First-principles data

At the DFT (r2SCAN) level, B2 nickel monoaluminide [Pm-3m] (remark: without LO-TO splitting) shows a top zone-centre optical mode of 310 cm-1. According to DFT (r2SCAN), WC-type tungsten mononitride has a density of states within about 0.2 eV of the Fermi energy of 0.493 states/eV per atom and a mean Fermi speed of 7.289 10⁵ m/s. According to DFT (PBE), CdIn<sub>2</sub> [Fm-3m] (remark: doubtful) has a mean Fermi speed of 12.63 10⁵ m/s. According to DFT (LDA), spinel Al<sub>2</sub>HgS<sub>4</sub> has a computed lowest direct band-gap energy E<sub>dir</sub> of 1.639 eV. According to DFT (PBEsol), Ge<sub>3</sub>PdPt<sub>3</sub>Si [Pm] ((010)-plane biaxial strain: +1.6%, cell clamped out of plane) has a density of states within about 0.2 eV of the Fermi energy of 0.261 states/eV per atom, a strain-induced change in total energy of 8.493 meV/atom and a half-trace of the in-plane stress tensor (compression negative) of 5.405 GPa. According to DFT (PBEsol), As<sub>4</sub>GaIn<sub>3</sub> [R3m] has a volume per atom of 26.9 Å3/atom. According to r2SCAN+D3(BJ), B<sub>4</sub>N<sub>3</sub>P [P-6m2] has a volume per atom of 10.7 Å3/atom. At the GFN1-xTB (tight binding) level, WC-type VN [P-6m2] (+3% uniaxial strain along [1-100]) shows a strain-induced change in total energy of 6.735 meV/atom and a σ (uniaxial, tension positive) of 7.827 GPa.